DFT results

| Formula | Symmetry | Case | Method | Remark | Result |
|---|---|---|---|---|---|
| attack by H2O2, with retention of its O–O bond, that ruptures the Si–O bond of a Si(OH)3-OSiH3 cluster representing SiO2 in aqueous medium | - | 3 additional explicit H₂O, etchant at 1 mol L⁻¹, alternative pathway (associative) rather than the lowest found | ωB97M-V/C-PCM//B3LYP-D4 | this method missed its lab check | Gibbs energy barrier at 25 °C (largest rise from the reactants or any minimum reached first) 99.0 kJ/mol |
| a free-standing (110) film of 6 cation layers cut from tetragonal (P42/nmc) HfO2 | - | indexed on a 3.6 × 3.6 × 5.2 Å cell, with 2 × (O added as a peroxide) on each face per 26 Å² cell | one-shot HSE06 on r2SCAN+rVV10 orbitals and geometries | not checked against measurements; the k-mesh can miss a band edge | ionisation energy (mean of both faces) 8.11 eV; electron affinity (mean of both faces) 3.08 eV; computed band gap (counting any surface states) 5.01 eV |
| Co (cobalt metal) | P6_3/mmc, no. 194 | cleavage along a (0001) plane doped with Y at Co sites, Γ_Y = 4.78 nm⁻² (1 per 4 primitive 2D cells), cell charge q = 0, cleaved between atomic planes spaced by 1.98 Å | PBEsol | - | largest atomic magnetic moment (at a rigid opening of 0.25 Å) 1.69 μB; largest atomic magnetic moment (at a rigid opening of 0.45 Å) 1.74 μB; largest atomic magnetic moment (at a rigid opening of 0.57 Å) 1.76 μB; largest atomic magnetic moment (at a rigid opening of 0.65 Å) 1.78 μB; largest atomic magnetic moment (at a rigid opening of 0.9 Å) 1.80 μB; largest atomic magnetic moment (at a rigid opening of 1.4 Å) 1.82 μB |
| InGaZnO4 (indium gallium zinc oxide) | P2/m, no. 10 | nitrogen interstitial, Ga and Zn ordered in rows, charge +3, C1 symmetry, local vibrational mode: the 3rd highest of 3 found about its light atoms | r2SCAN | further local modes may be missing | share of the mode's kinetic energy (on an O 1.28 Å from the defect's N) 0.46; share of the mode's kinetic energy (on an O 1.25 Å from the defect's N) 0.41; share of the mode's kinetic energy (on the defect's N) 0.12 |
| alpha-quartz silicon(IV) oxide | - | defect pair of a silicon monovacancy and arsenic substituting for silicon, 0 charge state, S = 1/2, symmetry close to C1 | r2SCAN on HSE06 geometries | - | net spin on all the As atoms 0.00 electrons; net spin on all the O atoms 0.99 electrons; net spin on all the Si atoms 0.01 electrons |
| elementary step Co(CH2CHCH2)(CO)3* → Co(CO)3* + CH2CHCH2* on CoSi(100) with mixed Co/Si termination | - | - | rev-vdW-DF2 | this method missed its lab check | activation barrier from the adsorbed reactant 1.17 eV; energy of the transition state relative to the gas-phase reactant -0.84 eV |
| fluorinated monoclinic ZrO2(001) with 7.5 bridging fluorine atoms per nm², after adsorbing 7.5 HF molecules per nm² | - | lateral cell area of 1.07 nm² | RPBE//r2SCAN+rVV10 | a rebuilt layer, which a real surface needn't reach | shift of the vacuum level from the unmodified surface (against the potential deep in the slab) -0.19 eV |
| amorphous oxide of Ga and Zn in the atomic ratio 5:1 | - | O atom (bonded to 2 Ga and 1 Zn; 2.99 Å from the defect) at interstitial H (charge -1; as a hydroxyl; nearest metals Ga at 2.3 Å, Zn at 2.4 Å, Ga at 2.5 Å, Ga at 2.6 Å and Ga at 2.7 Å) | LAK on r2SCAN geometries | such values missed their lab check; a learned potential made the glass; metals trap two of the electrons, and in HSE06 such forms are almost never as stable as charge +1; includes a lasting rearrangement of the glass | quadrupole coupling C_Q of ¹⁷O 5.02 MHz |
| isolated Cr⁰–I⁰ atom pair | - | lowest state identified, spin-unrestricted SCF | scalar-relativistic r2SCAN | - | expectation value of S² (0.7 Å apart) 3.76; expectation value of S² (0.8 Å apart) 0.75; expectation value of S² (0.9 Å apart) 0.75; expectation value of S² (1 Å apart) 3.76; expectation value of S² (1.1 Å apart) 3.76; expectation value of S² (1.2 Å apart) 3.79 |
| gas-phase ion-pair formation e⁻ + GeH2(NHMe2) → GeH2⁻ + HNMe2⁺ + e⁻ | - | - | ωB97M-V//ωB97X-D3(BJ) | not checked against measurements | thermochemical threshold energy at 0 K 8.34 eV |
| Na2CdPb intermetallic | F-43m, no. 216 | at the r2SCAN equilibrium geometry | PBEsol + Boltzmann transport with a constant mean free path | the same calculation in r2SCAN missed its lab check | ordinary weak-field Hall coefficient at 295 K (negative if electron-like) -12.9 ×10⁻¹⁰ m³/C |
| the aqueous equilibrium [Zn(C2HO4)(H2O)4]⁺ ⇌ [Zn(C2O4)(H2O)4] + H⁺ | - | ligand, in any protonation state: oxalate | r2SCAN-D4/SMD//B3LYP-D4 with 12 explicit outer waters | the same calculation in ωB97M-V/SMD missed its lab check; the method's mean absolute error on like measurements is 2.6 log units | pKa at 25 °C -0.4 |
| unsupported 8-cation-layer (011) slab cleaved from ferroelectric o-Hf0.5Zr0.5O2 (Pca21) | - | polar axis along c, alternating Hf/Zr layers, 1 F⁻ added to the positive face and 1 F substituted for O on the negative face per 1×2 cell (75 Å²) | one-shot HSE06 on r2SCAN+rVV10 orbitals and geometries | not checked against measurements; the k-mesh can miss a band edge | ionisation energy (polarization's positive face) 7.66 eV; ionisation energy (polarization's negative face) 7.87 eV; electron affinity (polarization's positive face) 2.61 eV; electron affinity (polarization's negative face) 2.82 eV; computed band gap (counting any surface states) 5.05 eV |
| the reaction Al(N(CH3)2)Cl2* → AlCl2* + N(CH3)2* on Al-terminated Al3Ta(110) | - | - | rev-vdW-DF2 | this method puts whole depositions too far uphill | reaction energy (each species adsorbed separately) 0.66 eV |
| corundum (aluminum(III) oxide) | - | diffusion of oxygen-site nitrogen via oxygen vacancies, path: the lowest for long-range travel, charge +1 | r2SCAN | a rival form or path lies close; not checked against measurements | migration volume (positive if pressure raises the barrier) 6.1 Å³; slope of the migration barrier with tensile biaxial strain in the (001) plane -263 meV/%; slope of the migration barrier with tensile strain under uniaxial stress along [100] (minimum over orientations) -116 meV/%; slope of the migration barrier with tensile strain under uniaxial stress along [100] (maximum over orientations) -49 meV/% |
| electron-impact ion-pair formation from gas-phase RuO2I giving RuOI⁺ and O⁻ | - | - | PBE0-D3(BJ)//ωB97X-D3(BJ) | not checked against measurements; a ground state's spin is unsure | thermochemical threshold energy at 0 K 12.35 eV |
| RuH(PF2)(PF3)2* → RuH(PF2)(PF3)* + PF3* on Ru(0001) | - | - | r2SCAN+rVV10//rev-vdW-DF2 | the same calculation in rev-vdW-DF2 missed its lab check; an earlier saddle may be higher | activation barrier from the adsorbed reactant 0.54 eV |
| amorphous Ga2O3 | - | O atom (bonded to 3 Ga; 2.69 Å from the defect) at an O vacancy holding two H (charge +2; as one H on metal and a hydroxyl; the missing O was bonded to 3 Ga; nearest metals Ga at 1.8 Å, Ga at 1.9 Å, Ga at 2.2 Å, Ga at 2.8 Å and Ga at 2.9 Å) | LAK on r2SCAN geometries | such values missed their lab check; a learned potential made the glass | quadrupole coupling C_Q of ¹⁷O 5.30 MHz |
| the gas-phase dissociative ionization e⁻ + WO(NH2) → WO⁺ + NH2 + 2 e⁻ | - | - | PBE0-D3(BJ)//ωB97X-D3(BJ) | not checked against measurements | thermochemical threshold energy at 0 K 11.83 eV |
| transition state 2 for aqueous-phase rupture of the Ge–Si bond by F⁻ in a Ge(OH)3-SiH3 cluster representing SiGe | - | 3 further explicit waters, etchant at 1 mol/L, associative path; at this point: Ge-Si breaks | ωB97M-V/SMD//B3LYP-D4 | - | Ge-Si Wiberg bond order (bond to the leaving group) 0.13; intrinsic atomic orbital charge on the central Ge 1.77 e; intrinsic atomic orbital charge on the leaving Si -0.25 e |
| a-InGaZnO (In:Ga:Zn = 4:2:3) | - | In atom (bonded to 4 O; to 5 O without the defect; 2.57 Å from the defect) at an O vacancy (charge +2; the missing O was bonded to 4 In; nearest metals In at 2.3 Å, In at 2.3 Å, In at 2.6 Å, In at 2.6 Å and In at 3.3 Å) | r2SCAN | not checked against measurements; a learned potential made the glass; without the cell's charged background, about 0.2 eV higher per unit of positive charge; with the core hole its sign may differ | initial-state In 1s binding-energy shift (relative to its element's mean in the defect-free film) 0.18 eV; initial-state In 1s binding-energy shift (relative to the same atom without the defect) 0.42 eV |
| otherwise bare Si0.5Ge0.5(001)-2×1 surface, biaxially strained by −2.0% to match the in-plane lattice of Si | - | reaction H* + H* → H2(g) (recombinative desorption) at the two atoms of one dimer (Ge-H and Ge-H), 2.36 nm² slab cell | transition-state theory on rev-vdW-DF2//r2SCAN+rVV10 | r2SCAN+rVV10 missed its lab check on barriers; a higher saddle may lie on the way; one random arrangement of the alloy; other bonds change too; the surface rearranged as it relaxed | log10 of the rate constant of crossing the barrier in s⁻¹ (400 °C) 1.2; log10 of the rate constant of crossing the barrier in s⁻¹ (600 °C) 4.1; log10 of the rate constant of crossing the barrier in s⁻¹ (800 °C) 5.9; log10 of the rate constant of crossing the barrier in s⁻¹ (1000 °C) 7.1 |
| Cu (copper) | Fm-3m, no. 225 | Cl_Cu at the unstable stacking fault along the 1/6[11-2] slip path on (111) | PBEsol on r2SCAN geometries | not checked against measurements | segregation energy (on the site nearest the fault plane, negative if bound) -0.205 eV |
| P21/c monoclinic phase of ZrO2 with Te dopants occupying 6.25% of cation sites | - | zero pressure, one Zr30Te2O64 SQS | r2SCAN+rVV10 | - | monoclinic angle 99.1 degrees; volume per cation site 35.49 Å³ |
| *SiH2N(CH3)2 → *N(CH3)2 + *SiH2 on the Si-terminated (111) facet of C54-TiSi2 | - | - | r2SCAN+rVV10//rev-vdW-DF2 | the same calculation in rev-vdW-DF2 missed its lab check | activation barrier from the adsorbed reactant 0.75 eV |
| amorphous In-Ga-Zn oxide (In:Ga:Zn = 10:1:1) | - | 60 In atoms, defect-free, quenched sample 4 | LAK on r2SCAN geometries | such values missed their lab check, which had only other elements; a learned potential made the glass | mean size of the quadrupole coupling C_Q of ¹¹⁵In (over all) 199 MHz; mean size of the quadrupole coupling C_Q of ¹¹⁵In (over the 28 bonded to 5 O) 214 MHz; mean size of the quadrupole coupling C_Q of ¹¹⁵In (over the 29 bonded to 6 O) 185 MHz |
| gas-phase reaction Cu(nacnac) → Cu + nacnac | - | nacnac: N,N'-dimethyl-2,4-pentanediiminato | a collision-limit estimate on PBE0-D3(BJ) | not checked against measurements | log10 of an upper bound on the high-pressure rate constant in s⁻¹ (200 °C) -18.4; log10 of an upper bound on the high-pressure rate constant in s⁻¹ (300 °C) -12.1; log10 of an upper bound on the high-pressure rate constant in s⁻¹ (400 °C) -7.6 |
| dissociation of adsorbed IrCl3 into adsorbed IrCl2 and Cl on Ir(111) | - | - | harmonic transition-state theory on r2SCAN+rVV10//rev-vdW-DF2 | the same calculation in rev-vdW-DF2 missed its lab check on barriers; a bond is so stretched that an adsorbate may be little more than its pieces; it probably has a faster way to split | log10 of the backward rate constant in s⁻¹ (300 °C, per site at unit coverages) 6.0 |
| gas-phase reaction Al(iPr-amd)(CH3)2 → Al(CH3CH(CH3)NC(CH2)NCH(CH3)CH3)(CH3) + CH4 | - | iPr-amd: N,N'-diisopropylacetamidinate | transition-state theory on r2SCAN-D4//PBE0-D3(BJ) with Lindemann falloff | the same calculation in ωB97M-V missed its lab check on main-group rates | log10 of the rate constant in s⁻¹ (300 °C, in 100 Pa of N2) -10.3 |
| gaseous MoO⁻ | - | quartet, anion of: molybdenum monoxide | PBE0-D3(BJ)//ωB97X-D3(BJ) | the doublet is spin-contaminated, so the true gap may differ much; a ground state's spin is unsure | electronic energy of the doublet relative to the quartet 0.23 eV |
| SrSn intermetallic | Cmcm, no. 63 | after r2SCAN structural relaxation, unit cell with c < a < b | r2SCAN + Boltzmann transport with a constant mean free path | this method missed its lab check; the mean Hall coefficient's sign depends on the scattering that is assumed; so anisotropic that a polycrystal's value can lie far from the mean | ordinary weak-field Hall coefficient at 295 K (negative if electron-like) (field along a) -19.5 ×10⁻¹⁰ m³/C; ordinary weak-field Hall coefficient at 295 K (negative if electron-like) (field along b) 6.82 ×10⁻¹⁰ m³/C; ordinary weak-field Hall coefficient at 295 K (negative if electron-like) (field along c) -6.98 ×10⁻¹⁰ m³/C; ordinary weak-field Hall coefficient at 295 K (negative if electron-like) (averaged over directions) -6.55 ×10⁻¹⁰ m³/C |
| β-phase Si3N4(0001) with 6.0 NH2 and 6.0 NH per square nanometre and WF6 adsorbed on it | - | adsorbed as the whole molecule, 0.67 per square nanometre | r2SCAN+rVV10 | - | shortest bond from adsorbate W to surface N 2.21 Å; shortest hydrogen bond (N-H···F, from the surface's H to the acceptor) 2.15 Å; largest change in W-F bond length on adsorption 0.050 Å |